DFT-r2SCAN predicts that a Zn atom (bonded to 4 O; 3.58 Å from the defect) at interstitial H (charge +1; as a hydroxyl; nearest metals Zn at 2.3 Å, Ga at 2.4 Å, Zn at 2.8 Å, In at 3.0 Å and Ga at 3.1 Å) in amorphous InGaZnO4 (remark: not checked against measurements; a learned potential made the glass; the structure isn't a minimum in HSE06; includes a lasting rearrangement of the glass; without the cell's charged background, about 0.2 eV higher per unit of positive charge; with the core hole its sign may differ) has an initial-state Zn 1s binding-energy shift (relative to its element's mean in the defect-free film) of 0.43 eV and an initial-state Zn 1s binding-energy shift (relative to the same atom without the defect) of 0.05 eV.

rev-vdW-DF2 gives cleavage of hydrogen from surface-bound (CH3)3CNH2, with (CH3)3CNH and H both staying adsorbed, on tetragonal MoSi2(112) terminated by silicon (remark: this method missed its lab check) an activation barrier from the adsorbed reactant of 1.01 eV and an energy of the transition state relative to the gas-phase reactant of -0.36 eV.